DFT results

When MoIr2Cu [P4/mmm] is calculated with DFT-HSE06, the θ$_{D}$ from elastic constants is 397.0 K.

When strontium gallium germanide (Sr$_{2}$GaGe) [Amm2] is calculated with DFT-PBEsol, the Poisson's ratio (Hill) is 0.209, the longitudinal acoustic velocity (polycrystalline average) is 4.029 km s⁻¹, the polycrystalline transverse sound velocity is 2.444 km s⁻¹ and the θ$_{D}$ from elastic constants is 261.9 K.

We ran DFT (LDA) on Pt2Si3Ge [Pm] (remark: doubtful: it includes the strain energy of another functional's geometry) and found that its excess enthalpy over a mechanical mixture of Pnnm PtGe$_{2}$ and Pnnm PtSi$_{2}$ is -0.496 meV/atom.

When ZnHg3S4 [R3m] is calculated with MACE-MPA-0 (machine-learned potential), the E$_{f}$ is -0.3 eV atom⁻¹.

We ran PET-MAD-S 1.6 (machine-learned potential) on ordered Sn$_{0.2}$Ge$_{0.4}$Si$_{0.4}$ [Imm2] and found that its E$_{f}$ is 0.1 eV atom⁻¹.

We ran HISS+SOC on ordered Cs$_{0.25}$K$_{0.75}$Cl [Cmmm] and found that its calculated E$_{g}$ is 6.9 eV.

We ran DFT (LDA) on ordered Sc$_{0.5}$In$_{0.5}$N [P3m1] and found that its E$_{f}$ is -1.3 eV atom⁻¹.

When In$_{6}$NP$_{2}$As$_{3}$ [P3m1] is calculated with r2SCAN+D3(BJ)-ATM, the E$_{f}$ is -0.2 eV atom⁻¹.

We ran r2SCAN+SOC on Pb$_{3}$C$_{2}$Ge [Cm] and found that its atomic volume is 22 Å³/atom.

We ran DFT-HSE06 on Cd$_{3}$Se$_{2}$S [Cmc2$_{1}$] and found that its calculated E$_{g}$ is 1.8 eV.

When ordered Sc$_{0.8}$In$_{0.2}$N [I4/m] is calculated with r2SCAN+rVV10, the electron effective mass is 0.52 m_e.

In experiments on Ta2O5 (amorphous) at ambient pressure, the static permittivity is 25. When B-Ta$_{2}$O$_{5}$ (at 3 GPa) is calculated with DFT-PBEsol, the ε$_{s}$ is 32.

When rubidium yttrium gallium bromide (Rb$_{2}$YGaBr$_{6}$) [R-3] (on the lattice of Rb2ScGaBr6) is calculated with PET-OMAD-S (machine-learned potential) (remark: without LO-TO splitting), the top zone-centre optical mode is 195 cm^-1.

We ran DFT-PBEsol on calcium magnesium telluride (CaMgTe$_{2}$) [R-3m] (remark: without LO-TO splitting) and found that its top zone-centre optical mode is 246 cm^-1.

When PbBrI [P21/m] (-1% biaxial strain in the (100) plane) is calculated with DFT-HSE06, the calculated E$_{g}$ is 3.2 eV.

We ran DFT-PBEsol on Pd3Al [P63/mmc] (remark: without LO-TO splitting) and found that its top zone-centre optical mode is 259 cm^-1.